Simulation summary

Compound, System, Method, Remark, ¹¹⁵In NQCC (C_Q) [MHz], Quadrupolar asymmetry parameter ηQ
low-density a-InGaZnO4 model with ρ = 5.53 g·cm⁻³, "In atom (with a share of the trapped electrons; neighbours O at 2.10, 2.17, 2.23 and 2.36 Å; nearest metal In at 2.80 Å; 4.63 Å from the defect) at interstitial H (charge -1; as a hydroxyl; nearest metals Ga at 2.4 Å, In at 2.6 Å, In at 2.8 Å, Ga at 2.8 Å and In at 2.8 Å)", DFT-r2SCAN, "such values missed their lab check, which had only other elements; a learned potential made the glass; the structure isn't a minimum in HSE06; metals trap two of the electrons, and in HSE06 such forms are almost never as stable as charge +1; includes a lasting rearrangement of the glass; the sign means little, as η is near 1", -237, 0.92